DFT results

* α-cristobalite SiO2(101) with 4.9 single silanols per nm², band of the O-H stretch of OH bonded to Si (2 modes per cell) at the reacting site before the step O-SiMe3* + [AlMe2(OiPr)]2 → O-Al2Me3(OiPr)2* + SiMe4 (earlier: SiMe3(NMe2) binds at O-H and loses NMe2 as HNMe2), 1.6 nm² cell: r2SCAN+rVV10 (remark: not checked against measurements) out-of-plane IR intensity per cell 37 km/mol
* slab of Si(001) with an otherwise unterminated 2×1 surface, band of the Si-Br stretch of Br bonded to Si (mixed with the motion of the slab's own bonds; one mode per cell) at the reacting site before the step Br* + H* → HBr(g) (at the two atoms of one dimer (Si-Br and Si-H)), lateral cell size 2.4 nm²: PBEsol (remark: not checked against measurements) out-of-plane IR intensity per cell 15 km/mol
* β-Si3N4(0001) functionalized with NH2 at 6.0/nm² and NH at 6.0/nm², band of the antisymmetric Si-N stretch of N bonded to Hf and three Si (mixed with the skeletal bend at Si bonded to four N; the higher in wavenumber of 2 such; 4 modes per cell) at the reacting site after the step N-Hf(NH2)(NMe2)2* + NH3 → N-Hf(NH2)2(NMe2)* + HNMe2 (earlier: Hf(NMe2)4 binds at N-H and loses NMe2 as HNMe2, then NH3 replaces the grafted group's NMe2 with NH2, releasing HNMe2), lateral cell size 1.5 nm²: r2SCAN+rVV10 (remark: not checked against measurements; the product may have lower forms) out-of-plane IR intensity per cell 170 km/mol
* Ru(0001), with a quarter layer of O in hcp hollows (2×2), band of the C-H stretch of CH3 bonded to N (the highest in wavenumber of 4 such; one mode per cell) at the reacting site after the step Hf(NMe2)4 → Hf(NMe2)3* + NMe2*, lateral cell size 1.0 nm²: rev-vdW-DF2 (remark: not checked against measurements; the product may have lower forms) out-of-plane IR intensity per cell 0.0 km/mol
* amorphous InGaZnO4 surface carrying 6.9 × 10¹⁴ OH/cm², band of the bend of NH bonded to C and Si (mixed with the antisymmetric deformation of CH3 bonded to C; the higher in wavenumber of 2 such; one mode per cell) at the reacting site before the step O-SiH2(NHtBu)* + H2O → O-SiH2(OH)* + tBuNH2 (earlier: SiH2(NHtBu)2 binds at O-H and loses NHtBu as tBuNH2), lateral cell size 1.2 nm²: PBEsol (remark: not checked against measurements; one small patch, and a learned potential made the glass) out-of-plane IR intensity per cell 0.2 km/mol
* hydroxylated α-Al2O3(0001) with a bridging OH density of 15.3 nm⁻², band of the symmetric C-H stretch of CH3 bonded to N (2 modes per cell) at the reacting site before the step O-H* + O-SiMe2(NMe2)* → (O)2SiMe2* + HNMe2 (earlier: SiMe2(NMe2)2 binds at O-H and loses NMe2 as HNMe2), lateral cell size 1.4 nm²: PBEsol (remark: not checked against measurements) out-of-plane IR intensity per cell 420 km/mol
* hydroxylated monoclinic HfO2(-111), with 2.3 terminal OH and 2.3 bridging OH per nm², band of the symmetric C-H stretch of CH2 bonded to Al and C (one mode per cell) at the reacting site after the step O-H* + AlEt3 → O-AlEt2* + C2H6, 1.3 nm² cell: PBEsol (remark: not checked against measurements; the product may have lower forms; rough, from few k-points) in-plane IR intensity per cell (x + y) 24 km/mol
* H–Ge(111) (one Ge–H bond per surface Ge), band of the Ge-H stretch of GeH bonded to three Ge (the higher in wavenumber of 2 such; 2 modes per cell) at the reacting site after the step Ge-H* + SiMe3(NMe2) → Ge-SiMe3* + HNMe2, lateral cell size 1.2 nm²: r2SCAN+rVV10 (remark: not checked against measurements; the product may have lower forms) out-of-plane IR intensity per cell 43 km/mol